* C5H8O7P2S2 in C2/c, #15: r2SCAN+rVV10 electron effective mass in a direction tilted 3 degrees from the c axis 4.8 m_e, electron effective mass along the b axis 21 m_e, mn* at 3° to the bc-plane normal 47 m_e
* hexagonal close-packed Ni: r²SCAN product of resistivity and electron mean free path along the least favourable axis 5.66 ×10⁻¹⁶ Ω m², current spin polarisation P 26 %
* Fe5Co6Ga in Immm: r²SCAN log-log slope of magnetic moment versus volume 0.31, hydrostatic bulk modulus 203 GPa
* Ba2GaBiP (barium gallium bismuth phosphide) in P2_1/m, #11: r2SCAN+rVV10 CIELAB lightness L* 62, CIELAB red-green coordinate a* 1, b* (CIELAB color) -7, CIELAB chroma 7
* PtInTe4 (platinum indium telluride) in C2/m, #12: r2SCAN+rVV10 mean Pt Bader volume 21.3 Å^3, mean In Bader volume 20.1 Å^3, mean Te Bader volume 31.2 Å^3
* C10H12F6NO2P in P-1, #2: r2SCAN+rVV10 electron occupation of the 2p subshell per oxygen atom 4.9, occupied O 2p band center relative to the valence band maximum -4.76 eV, electron occupation of the 2p subshell per nitrogen atom 2.9, occupied N 2p band center relative to the valence band maximum -6.64 eV, electron occupation of the 2p subshell per fluorine atom 5.6, occupied F 2p band center relative to the valence band maximum -5.27 eV
* intermetallic CaY3Pt4 in I4/mmm, #139: r²SCAN volume-normalized absorption cross section of a small nanosphere in water (400–700 nm) 29 μm²/μm³, volume-normalized absorption cross section of a small nanosphere in water (700–1350 nm) 7.6 μm²/μm³
* Li3MnV2Se6 in C2/m: r²SCAN theoretical insulating-spin bandgap 1.40 eV